{"formula": "Li2Ba2AsBi", "sg": "Ama2", "xc": "PBEsol", "average electron effective mass [m0]": 0.33}
{"formula": "ordered Rb0.4Na0.6Br", "sg": "C2/m", "case": "+0.5% uniaxial strain along [001]", "xc": "r2SCAN", "average electron effective mass [m0]": 0.37}
{"formula": "LiNbO3-type magnesium titanate", "sg": "R3c", "case": "+2.25% uniaxial strain along [1-100], other dimensions held", "xc": "MGGAC", "remark": "doubtful", "average electron effective mass [m0]": 2.00}
{"formula": "BiSe2 (bismuth diselenide)", "sg": "C2/m", "case": "-3.6% uniaxial strain along [010]", "xc": "rev-vdW-DF2", "average electron effective mass [m0]": 0.20}